Simulation summary

Q: What does BEEF-vdW give for the (111) surface of Ti6Sn2O [Fm-3m] (4.8 Å film)?
A: The work function is 4.47 eV.

Task: estimate the optPBE-vdW result for the (100) surface of Ca3Al2Si2 [Immm] (10.2 Å film).
Answer: work function 3.98 eV

Q: What does WC give for the Ti2TaNi(110) surface [P4/mmm] (slab thickness = 8.4 Å)?
A: The work function is 4.21 eV.

Task: estimate the WC result for the BaAg5Zn2(010) surface [Immm] (slab thickness = 7.6 Å).
Answer: work function 3.15 eV